DFT results

(001)-oriented ordered Hf0.5Ti0.5O2 surface (space group P2/c), slab thickness = 10.2 Å
functional: revPBE
ionization energy: 5.91 eV

NbWAl10 (space group P312), substitutional Si on the Al site (site 2 of 5), 1-in-30 replacement
functional: PET-MAD-S 1.6 (machine-learned potential)
ΔE_sub: 0.42 eV

ordered Mg0.25Zn0.75O (space group P3m1), substitutional N on the O site (site 1 of 4), 1-in-16 replacement
functional: DFT (PBE)
remark: doubtful: the moment doesn't fit the electron count, so bands are partly filled on this k-mesh
total magnetic moment per cell: 0.750 μ_B
maximum local spin moment: 0.289 μ_B

GeCSi6 (space group Cm), (010) surface, 7.4 Å film
functional: DFT (PBEsol)
remark: doubtful: it includes the strain energy of another functional's geometry
surface energy γ: 1.39 J m-2